crystal, system, method, DOS within ~0.2 eV of EF [states/eV per atom]
Pt, "(10-10) film, about 10 Å thick, with Rh for the outermost Pt", HSE06, 1.008